Calculated properties

## Ru3Si [Fm-3m]
r2SCAN meta-GGA results
N(E) within ~0.2 eV of EF: 0.920 states/eV per atom
mean Fermi speed: 2.685 10⁵ m/s
spin polarization around the Fermi energy: 28.62 %
highest spin moment of any atom: 1.708 Bohr magnetons

## rock-salt VC [Fm-3m]
DFT (PBE) results
N(E) within ~0.2 eV of EF: 0.571 states/eV per atom
mean Fermi speed: 4.620 10⁵ m/s

## ordered TiS₁.₅Se₀.₅, 2D sheet
WC results
N(E) within ~0.2 eV of EF: 0.220 states/eV per atom

## orthorhombic RuNbO₄ [#65]
BLYP results
N(E) within ~0.2 eV of EF: 0.603 states/eV per atom
spin polarization around the Fermi energy: -41.57 %
highest spin moment of any atom: 0.700 Bohr magnetons

## tetragonal ScVZn₂ [#123], [100]–[001] shear strain: +2.4%
DFT-LDA results
N(E) within ~0.2 eV of EF: 1.013 states/eV per atom
mean Fermi speed: 1.917 10⁵ m/s
spin polarization around the Fermi energy: -1.52 %
highest spin moment of any atom: 1.136 Bohr magnetons

## orthorhombic Mn₃CuAu₂Sn₂ [#38], +2% uniaxial strain parallel to [100]
rSCAN results
N(E) within ~0.2 eV of EF: 0.510 states/eV per atom
spin polarization around the Fermi energy: -41.46 %
highest spin moment of any atom: 3.782 Bohr magnetons

## tetragonal CuSbF₂Cl₂ [#99]
LAK results
N(E) within ~0.2 eV of EF: 0.109 states/eV per atom

## tetragonal TaTi₄C₅ [#139], ε_biax = +1.6% in the (100) plane
DFT (PBEsol) results
N(E) within ~0.2 eV of EF: 0.227 states/eV per atom

## hexagonal NiPtAl₆ [#187]
LAK results
N(E) within ~0.2 eV of EF: 0.411 states/eV per atom

## monoclinic AgCuAl₃ [#10], +0.5% uniaxial strain parallel to [100]
DFT-LDA results
N(E) within ~0.2 eV of EF: 0.271 states/eV per atom

## tetragonal Si₃C [#115], ε_biax = +3.6% in the (001) plane
DFT (PBEsol) results
N(E) within ~0.2 eV of EF: 0.087 states/eV per atom
E_strain: 24.97 meV/atom
average in-plane normal stress (+ tensile, − compressive): 7.420 GPa

## trigonal MnVAsSb [#156], at 4 GPa
r2SCAN meta-GGA results
N(E) within ~0.2 eV of EF: 0.529 states/eV per atom
mean Fermi speed: 2.879 10⁵ m/s
spin polarization around the Fermi energy: 20.72 %
highest spin moment of any atom: 3.145 Bohr magnetons

## Nb2S5 [I4/mmm], at 7.5 GPa
DFT (PBE) results
N(E) within ~0.2 eV of EF: 0.375 states/eV per atom

## SrPbTi2S6 [P4/mmm], at 2 GPa
DFT (PBEsol) results
N(E) within ~0.2 eV of EF: 0.287 states/eV per atom

## tetragonal Ti₃Ta₂Ru₄Cu [#99]
RPBE results
N(E) within ~0.2 eV of EF: 0.464 states/eV per atom

## trigonal Zr₃CN₂ [#164], +1.5% biaxial strain in (112̄0), no Poisson relaxation
DFT (PBE) results
N(E) within ~0.2 eV of EF: 0.319 states/eV per atom

## monoclinic CoNi₃Ge₂Si₂ [#6], ε_biax = +2.4% in the (001) plane
DFT (PBEsol) results
N(E) within ~0.2 eV of EF: 0.304 states/eV per atom
E_strain: 11.86 meV/atom
average in-plane normal stress (+ tensile, − compressive): 6.182 GPa

## monoclinic VPd₃Ni₂SiGe₂ [#6], ε_biax = +1.2% in the (001) plane
DFT (PBEsol) results
N(E) within ~0.2 eV of EF: 0.675 states/eV per atom
spin polarization around the Fermi energy: -17.45 %
highest spin moment of any atom: 0.974 Bohr magnetons
E_strain: 1.638 meV/atom
average in-plane normal stress (+ tensile, − compressive): 1.528 GPa

## beta-titanium
r2SCAN+rVV10 results
N(E) within ~0.2 eV of EF: 1.257 states/eV per atom
mean Fermi speed: 3.461 10⁵ m/s
spin polarization around the Fermi energy: 9.64 %
isotropic shear modulus μ (Hill approximation): 10.96 GPa
Hill Young's modulus EH: 31.75 GPa
elastic stiffness coefficient c11: 140.1 GPa
experimental value: shear modulus = 15.3 GPa (β (bcc), 1273 K, average computed from measured single-crystal constants); Ti (hcp, P63/mmc): Young's modulus = 117 GPa

## WHfSTe3 [P3m1], on the lattice of WMoSTe3
DFT (PBE) results
N(E) within ~0.2 eV of EF: 0.589 states/eV per atom

## B2 cobalt aluminide
DFT (PBE) results
N(E) within ~0.2 eV of EF: 0.447 states/eV per atom
mean Fermi speed: 3.031 10⁵ m/s
highest spin moment of any atom: 0.000 Bohr magnetons

## V2CSi [R-3m]
r2SCAN meta-GGA results
N(E) within ~0.2 eV of EF: 0.911 states/eV per atom
mean Fermi speed: 2.921 10⁵ m/s

## hexagonal AgPbN [#186], constrained to the AgSnN lattice
DFT (PBE) results
remark: doubtful
N(E) within ~0.2 eV of EF: 0.070 states/eV per atom

## 1T-TiTe2 [P-3m1]
PBE+D3(BJ) results
N(E) within ~0.2 eV of EF: 0.474 states/eV per atom
mean Fermi speed: 4.568 10⁵ m/s
free-carrier plasma energy averaged over all directions: 3.478 eV
in-plane Drude plasma frequency: 3.935 eV
free-carrier plasma energy in the c direction: 2.306 eV
⟨ρλ⟩ (orientational average): 20.56 10⁻¹⁶ Ω m²

## CoNiCu [P3m1], +1.5% biaxial strain in the (10-10) plane
DFT-LDA results
N(E) within ~0.2 eV of EF: 1.062 states/eV per atom
mean Fermi speed: 2.959 10⁵ m/s
spin polarization around the Fermi energy: -64.07 %
highest spin moment of any atom: 1.461 Bohr magnetons
E_strain: 5.539 meV/atom
average in-plane normal stress (+ tensile, − compressive): 5.580 GPa

## Mg2GeZnS4 [P4mm]
DFT (PBEsol) results
N(E) within ~0.2 eV of EF: 0.051 states/eV per atom

## Co2Pt2GeSi3 [Pm]
revPBE results
N(E) within ~0.2 eV of EF: 0.183 states/eV per atom

## SbVN₂Cl₂, 2D sheet, in-plane strain: -0.8%, biaxial
DFT (PBE) results
N(E) within ~0.2 eV of EF: 0.393 states/eV per atom

## monoclinic Cr₂GaAs [#4]
DFT (PBEsol) results
N(E) within ~0.2 eV of EF: 0.927 states/eV per atom
spin polarization around the Fermi energy: 21.51 %
highest spin moment of any atom: 1.220 Bohr magnetons

## tetragonal TiCo₂Ag [#123]
DFT (PBEsol) results
N(E) within ~0.2 eV of EF: 0.694 states/eV per atom
mean Fermi speed: 2.242 10⁵ m/s
spin polarization around the Fermi energy: -82.15 %
highest spin moment of any atom: 0.599 Bohr magnetons

## monoclinic TiSnS₄ [#10]
rVV10 results
N(E) within ~0.2 eV of EF: 0.186 states/eV per atom

## fluorite-type CoSi2 [Fm-3m], +1.5% shear strain between [001] and [110]
DFT (PBEsol) results
N(E) within ~0.2 eV of EF: 0.353 states/eV per atom
mean Fermi speed: 7.300 10⁵ m/s